Calculations on the (100) face of NpRu₂Si₂ [I4/mmm] (8.2 Å slab) with DFT (PBEsol) yield a surface energy of 2.34 J/m². Calculations on the (11-20) surface of Hf4AuZnC2 [P-6m2] (4.9 Å film) with hybrid DFT (HSE06) (remark: doubtful: it includes the strain energy of another functional's geometry) yield a surface energy of 2.22 J/m². Calculations on the (001) surface of Hf2CuSi4 [Cmcm] (9.1 Å film) with DFT (r2SCAN) (remark: doubtful: it includes the strain energy of another functional's geometry) yield a surface energy of 1.93 J/m². Calculations on the (101) face of Mg₅PdAg₄ [P4/mmm] (12.7 Å slab) with r2SCAN+SOC (remark: doubtful: it includes the strain energy of another functional's geometry) yield a surface energy of 1.17 J/m².